First-principles data

compound	system	theory	remark	shift of the valence band maximum on doping, referenced to the host atomic cores [eV]	retained spectral weight at the valence band maximum (VBM) [%]	Li character at the top of the valence band [%]	energy shift of the bottom of the conduction band on doping, with the cores of the host atoms lined up [eV]	spectral weight P$_{Km}$(k) of the conduction band edge state [%]	fraction of the conduction band edge state on lithium [%]
Li-doped CdTe (F-43m, 9.0×10²⁰ cm⁻³, 6.25% of Cd sites substituted)	periodic array of neutral dopants, at the undoped r2SCAN+rVV10 lattice, no spin-orbit coupling	r²SCAN	not checked against measurements	0.039	98	0.4	0.181	96	0.7